First-principles data

r2SCAN shifted to the HSE06 gap with spin–orbit coupling predicts that Sr4BiI5 in C2/m has a theoretical onset above band gap of 0.06 eV, an onset of direct absorption at 10 per μm of 2.87 eV, a direct absorption at 589 nm of 1.8 per μm and an efficiency of an ideal solar cell 0.5 μm thick by direct absorption of 24.7 %.

r2SCAN with spin–orbit coupling predicts that W2Fe3Ir4 in C2/m has a magnetic anisotropy constant of 2.53 MJ/m³, a magnetic anisotropy energy of 0.66 meV per magnetic atom, a magnetic anisotropy field of 8.3 T, a magnetic hardness parameter of 2.32, a bound on the energy product of 118 kJ/m³ and a spin magnetisation of 0.77 T.

r2SCAN predicts that Sc4RuSb in P21/m has a states at Fermi level with spin-orbit coupling of 0.57 per eV per atom.

HSE06 gives FeAuO4 in I41md a theoretical band gap of 1.56 eV.

r2SCAN gives YPdSn2 in P4/nmm a mean Bader basin volume (Y) of 16.9 Å³, a mean Bader basin volume (Pd) of 24.1 Å³ and a mean Bader basin volume (Sn) of 26.4 Å³.

r2SCAN gives Na3Ti2VSe6 in C2/m a field gradient Vzz (Ti) of 1.96 ×10²¹ V/m², a field gradient's asymmetry (Ti) of 0.74, a quadrupole coupling size (Ti) of 11.7 MHz, a highest NQR line (Ti) of 2.36 MHz, a field gradient Vzz (V) of 3.08 ×10²¹ V/m² and a field gradient's asymmetry (V) of 0.12.

r2SCAN predicts that Ba2Cu3AuAs4 in P-4m2 has an energy of formation of -0.60 eV/atom.

r2SCAN+U+rVV10 predicts that CsTl2FeCl5 in I4/mcm has an energy of formation of -1.45 eV/atom.

r2SCAN+rVV10 predicts that Tl2Zn2CrSe4 in C2/m has an electron mass (at 22° from the normal to the ab plane) of 0.36 m_e, an electron mass (along b) of 0.41 m_e and an electron mass (along [10−1]) of 1.3 m_e.

r2SCAN predicts that WBe22 in Fd-3m has an interband ε2 (3 eV) of 15 and an interband ε2 (5 eV) of 12.

r2SCAN+rVV10 gives V2Se3S in Pm a plasma frequency of 1.90 eV, a rms Fermi velocity of 2.69 ×10⁵ m/s, a resistivity times mean free path of 44.1 ×10⁻¹⁶ Ω m², a lowest plasma frequency of 1.24 eV, a highest plasma frequency of 2.33 eV and a resistivity times mean free path along best axis of 32.1 ×10⁻¹⁶ Ω m².

r2SCAN gives Zr5Zn3 in P4/mmm a bulk modulus of 106 GPa.

r2SCAN predicts that V3Mo3Si2 in Pmm2 has a shear modulus of 139 GPa, a Young's modulus of 348 GPa, a Poisson ratio of 0.26, a density of 7.54 g/cm³, a hydrostatic bulk modulus of 239 GPa and a universal anisotropy index of 0.08.

r2SCAN predicts that Rh7Ga in Fm-3m has a nearest neighbours (Rh–Ga) of 2.69 Å and a nearest neighbours (Rh–Rh) of 2.69 Å.

r2SCAN predicts that Ti5InGa2 in I4/mcm has an energy of formation of -0.35 eV/atom.

r2SCAN gives Pd12PtSn3 in P4/mmm a mean Bader basin volume (Pd) of 15.7 Å³, a mean Bader basin volume (Pt) of 17.5 Å³ and a mean Bader basin volume (Sn) of 15.3 Å³.

r2SCAN+U gives LiMo3O8 in C2/m an energy of formation of -2.03 eV/atom.

r2SCAN+U predicts that LiNpICl4 in C2/m has an energy of formation of -1.87 eV/atom.

r2SCAN gives NiCoS4 in P21/c a theoretical whole band gap of the insulating spin of 0.68 eV.

r2SCAN shifted to the HSE06 gap predicts that K2Li2IrO4 in C2/m has an onset of direct absorption at 10 per μm of 1.57 eV, a direct absorption at 589 nm of 22 per μm and an efficiency of an ideal solar cell 0.5 μm thick by direct absorption of 25.0 %.

r2SCAN gives CuPtSe3 in C2/m an energy of formation of -0.29 eV/atom.

r2SCAN gives ZrMnNiSi2 in I-4m2 a mean Bader basin volume (Zr) of 14.1 Å³, a mean Bader basin volume (Mn) of 11.9 Å³, a mean Bader basin volume (Ni) of 13.3 Å³ and a mean Bader basin volume (Si) of 16.0 Å³.

r2SCAN predicts that ScZr2Ru in Imm2 has a mean interband ε2 from 800 to 2500 nm of 37.

r2SCAN+rVV10 predicts that CsScSnCl6 in P312 has an energy of formation of -2.04 eV/atom.

r2SCAN shifted to the HSE06 gap gives CrAsTe in P213 a direct absorption at 589 nm of 26 per μm and an efficiency of an ideal solar cell 0.5 μm thick by direct absorption of 22.1 %.

r2SCAN predicts that Ti6AuGa in Pm-3 has a states at the Fermi level per eV per atom of its element (Ti 3d) of 1.16, a states at the Fermi level per eV per atom of its element (Au 5d) of 0.088, a states at the Fermi level per eV per atom of its element (Ga 4s) of 0.023 and a states at the Fermi level per eV per atom of its element (Ga 4p) of 0.19.

r2SCAN gives Gd4ZrO4Se4 in C2/m an electrons per atom (filled shells, Gd 5d) of 1.4, a band centre from the valence band top (filled shells, Gd 5d) of -3.30 eV, an electrons per atom (filled shells, Gd 4f) of 7.1, a band centre from the valence band top (filled shells, Gd 4f) of -4.03 eV, an electrons per atom (filled shells, Zr 4d) of 2.3 and a band centre from the valence band top (filled shells, Zr 4d) of -3.29 eV.

r2SCAN gives Sm3Os in Pnma a resistivity times mean free path along worst axis of 36.8 ×10⁻¹⁶ Ω m².

r2SCAN predicts that Sc2CrMn3 in C2 has an elastic constant (C46) of 11.0 GPa.

r2SCAN predicts that RhIr2B2 in P21/m has a reflectance (450 nm) of 49 %, a reflectance (550 nm) of 49 %, a reflectance (633 nm) of 53 % and a reflectance (650 nm) of 53 %.

r2SCAN with spin–orbit coupling gives CaAg2GeSe4 in Pmn21 a valence spin splitting of 0.00 meV, a valence spin splitting coefficient α of 0.10 eV Å, a conduction spin splitting of 0.00 meV and a conduction spin splitting coefficient α of 0.05 eV Å.

r2SCAN shifted to the HSE06 gap predicts that ScAlF6 in Fm-3m has a refractive index at long wavelengths of 1.39, an electronic permittivity of 1.92, a refractive index at 589 nm of 1.39, a Abbe number of 95, an onset of direct absorption at 1 per μm of 9.24 eV and a theoretical onset above band gap of 0.02 eV.